Simulation summary

* C substituting for Si at the Σ3 (112)[1-10] symmetric tilt grain boundary in fluorite CoSi2, solute concentration per unit boundary area: 0.96 nm⁻²: PBEsol + Landauer transport (remark: the same calculation in r2SCAN missed its lab check on pure metals' clean boundaries; may not be converged) specific resistance added to the clean boundary's 0.17 fΩ m², specific resistance 1.77 fΩ m², mean electron reflection probability 59.1 %, Landauer conductance per area 0.3340 ×10¹⁵ S/m²
* Sn(NMe2)4 adsorbed on α-cristobalite SiO2(101) with 2.4 OSiMe3 and 2.4 OH per nm², coverage 0.61 per nm², reacted: split into SnC4H12N2 (unbound), C2H6N (on Si) and C3H9N (with CH3 from the surface, unbound), 2 Sn-N bonds opened: RPBE-D3//r2SCAN+rVV10 (remark: not checked against measurements; one of several forms of this termination; other products may be lower) reactive adsorption energy from the gas (negative if exothermic) -1.60 eV
* Ti(CH3)(NH2)Cl3* → Ti(NH2)Cl3* + CH3* on N/Ti-terminated TiN(100): RPBE//rev-vdW-DF2 activation barrier from the adsorbed reactant 1.13 eV
* amorphous In-Ga-Zn oxide (In:Ga:Zn = 5:1:3), O atom (bonded to 3 In at 2.02 to 2.10 Å), defect-free, quenched sample 2: r2SCAN with semicore states (remark: such values missed their lab check; a learned potential made the glass) quadrupole coupling C_Q of ¹⁷O 5.12 MHz
* the reaction cyclo[C(CH)CHCHCHCH]* + O* → cyclo[C(C)CHCHCHCH]* + OH* on Ir(111): rev-vdW-DF2 (remark: this method missed its lab check) activation barrier from the separately adsorbed reactants 1.34 eV
* HfO2/SiO2 (both amorphous) between (001)-oriented TiN electrodes with O added at an areal density of 1.7 nm⁻², O atom (bonded to 2 Si at 1.60 to 1.63 Å with an angle of 148°; 4.4 Å into the amorphous SiO2 from the electrode's outer plane) in a stack: LAK ΔSCF on r2SCAN geometries (remark: atoms' shifts narrowly missed their lab check; one small model of the interface; the oxide's binding energies are probably too high) core-level O 1s binding energy (from the Fermi level, calibrated to one measured line) 533.30 eV
* scandium trialuminide (Al3Sc) (space group Pm-3m), Hf dopant on a Sc site (Hf_Sc): PBEsol on r2SCAN geometries (remark: not checked against measurements) solution energy (against bulk Hf and bulk Sc) 0.25 eV
* H2O adsorbed on OH-terminated 4H-SiC(0001), with one OH on each top Si atom, molecular adsorption, coverage 1.02 nm⁻²: RPA@PBEsol//r2SCAN+rVV10 (remark: not checked against measurements; an idealized termination) adsorption energy (negative if bound) -0.30 eV
* amorphous MgSiO3, reaction Si-O + H2O → Si-OH + H-O of one molecule with one Si-O bond, at one 1.62 Å bond picked as typical, with the attacked Si bonded to 4 O, and the leaving O to 1 Si and 2 Mg at angles of 98° and 130° to the bond: transition-state theory on r2SCAN+rVV10 (remark: not checked against measurements; a learned potential made the glass; other bonds change too; includes the molecule's move from another atom, where it may react more easily; rough, as the saddle's unstable mode wasn't resolved; the attacked bond doesn't fully break; no tunnelling or back reaction) log10 of the prefactor in s⁻¹ (including the zero-point term, 25 °C) 12.2, log10 of the prefactor in s⁻¹ (including the zero-point term, 400 °C) 12.4, log10 of the prefactor in s⁻¹ (including the zero-point term, 900 °C) 12.5
* wurtzite AlN alloyed with Sc at 8.33% of the cation sites, (0001) growth plane, -2% biaxial strain, disorder represented by a single quasi-random Al44Sc4N48 supercell: HSE06 on r2SCAN+rVV10 geometries (remark: this method missed its lab check) calculated band gap (counting any defect levels) 5.82 eV
* amorphous-phase InGaZnO4, In atom (neighbours O at 2.07, 2.12, 2.13, 2.14 and 2.36 Å; nearest metal Zn at 3.20 Å; 2.57 Å from the defect) at an O vacancy (charge +2; the missing O was bonded to 1 In, 1 Ga and 1 Zn; nearest metals Zn at 2.3 Å, In at 2.6 Å, Ga at 2.7 Å, Zn at 3.2 Å and In at 3.4 Å): r2SCAN meta-GGA (remark: such values missed their lab check, which had only other elements; a learned potential made the glass) quadrupole coupling C_Q of ¹¹⁵In -153 MHz, field-gradient asymmetry η 0.69
* F/W(110) with 14.2 F atoms nm⁻² adsorbed on the originally clean surface, lateral cell area of 0.85 nm²: RPBE//r2SCAN+rVV10 (remark: r2SCAN+rVV10 missed its lab check on level shifts) work function 5.18 eV, change in work function from the unmodified surface 0.53 eV